| Crystal | Space group | System | Method | Remark | Result |
|---|---|---|---|---|---|
| Mg6LaCu2 | P4/mmm | - | r2SCAN | doubtful: the k-mesh, or the interpolation on it, may be too coarse | average DOS within approximately ±0.4 eV of the Fermi level 0.531 states/eV per atom |
| Sc2HfRh9 | P4/mmm | Lu substituting for Sc, 1 in 8 | HISS | - | average DOS within approximately ±0.4 eV of the Fermi level 0.549 states/eV per atom |
| SnSi₅C₃Ge₃ | Pmm2 | boron substituting for carbon (site 1 of 3), 1 out of 12 | r2SCAN | - | ΔE_sub -0.85 eV |
| Y2Au2Si3 | P21/m | neutral Si vacancy (3-fold site), 28-atom cell, from the pure elements | PET-OMAD-S (machine-learned potential) | - | formation enthalpy 1.05 eV |
| Ge2Si5 | C2/m | Sn substituting for Si (site 3 of 5), 1 in 30 | HSE06 | - | computed widest gap in the density of states around E_F 1.036 eV; computed energy gap between occupied and unoccupied states 1.036 eV |
| wurtz-stannite CdAg₂GeS₄ | - | - | PET-OMAD-S (machine-learned potential) | - | cell volume per atom 22.3 Å^3/atom |
| tungsten boride W₂B₃ | Imm2 | (010) face, 12.3 Å slab | HSE06 | - | computed band-gap energy 0.00 eV |
| Tl₅Nb₂S₄Br₉ | C2/m | indium substituting for thallium (6-fold site), 1 out of 10 | r2SCAN+SOC | doubtful: it includes the strain energy of another functional's geometry | ΔE_sub 0.36 eV |
| CoNi2Zn | I4/mmm | (100) surface, 3.5 Å film | PBEsol+DMFT | - | largest paramagnetic-state d-shell local moment at long times 1.540 μ_B; maximum instantaneous local moment of a d shell 1.805 μ_B; QP mass enhancement 6.296 |
| CuK₂Rb₃AsP | R3m | - | HSE06 | - | computed band-gap energy 1.43 eV |
| B20 AlPt | - | (001) face, 9.7 Å slab | SevenNet-0 (machine-learned potential) | - | specific surface energy 0.99 J m-2 |
| Si₅C | Cmc2₁ | nitrogen substituting for carbon, 1 out of 6 | HSE06 | doubtful: it includes the strain energy of another functional's geometry | ΔE_sub -1.04 eV |
| lutetium scandium oxide LuScO₂ | R3̄m | (112̄0) face, 8.6 Å slab | LDA | doubtful: it includes the strain energy of another functional's geometry | specific surface energy 1.29 J m-2 |
| ZrNiSi | Imm2 | (100) surface, 9.8 Å film | PBEsol | - | specific surface energy 2.45 J m-2 |
| beryllium silver tin telluride BeAg₂SnTe₄ | I4̄2m | lead substituting for silver, 1 out of 8 | SevenNet-l3i5 (machine-learned potential) | - | ΔE_sub -0.14 eV |
| lead zinc sulfide Pb₃Zn₂S₅ | C2/m | (010) face, 8.2 Å slab | vdW-DF2 | - | E_vac − E_CBM 3.90 eV |
| barium titanium vanadium oxide BaTiV₂O₈ | C2/m | neutral barium monovacancy, 48-atom supercell | BEEF-vdW | - | cell spin magnetic moment 1.999 μ_B; largest local spin magnetic moment μ_spin 0.131 μ_B |
| Ti₃C₂N | Immm | - | PBEsol+DMFT | - | largest paramagnetic-state d-shell local moment at long times 0.037 μ_B; maximum instantaneous local moment of a d shell 1.478 μ_B; QP mass enhancement 1.095 |
| TiSiNbGe₃ | C2 | (100) face, 4.3 Å slab | PBEsol | - | work function φ 4.46 eV |
| AlGa₃N₂P₂ | P1 | neutral aluminum monovacancy (4-fold site), 32-atom supercell | r2SCAN | - | displacement d_max of the most displaced host atom 1.042 Å |
| strontium calcium sulfide Sr₃CaS₄ | P4/mmm | (110) face, 8.8 Å slab | HSE06 | - | computed band-gap energy 3.58 eV |
| Mg₃Ir₂Ag intermetallic | - | (110)-cut slab, about 11 Å thick, orientation given in the ordered crystal's axes, with gold in place of the outermost silver | LDA | - | computed band-gap energy 0.00 eV |
| Sb₆Se₄Te₅ | C2/m | isolated sheet, 2 monolayers | HSE06+D3(BJ) | - | IP 5.01 eV |
| Sc₃Zr₃MnBi₂ intermetallic | P6̄2m | - | PBEsol+DMFT | - | largest paramagnetic-state d-shell local moment at long times 1.214 μ_B; maximum instantaneous local moment of a d shell 2.361 μ_B; QP mass enhancement 1.299 |